[r²SCAN+rVV10] clean (110) facet of GaSb, etch step CH3F(g) → CH3 (on 1 Sb) + F (on 1 Ga) (CH3F breaking its C-F bond), A_cell = 1.58 nm²: fluorine–carbon separation in the transition state for the bond that breaks = 1.80 Å, lower bound for the imaginary wavenumber at the transition state = 483 1/cm